With G₀W₀@r2SCAN, we obtain for As2MnO6 (P-31m, No. 162) a minimum spin-conserving direct band gap (r2SCAN+G0W0) of 4.25 eV, a CBM spin splitting (G0W0, r²SCAN starting point) of 0.00 eV, an E_g (G0W0/r2SCAN) of 4.25 eV and a spin splitting ΔE_VBM (G₀W₀/r²SCAN) of 0.00 eV.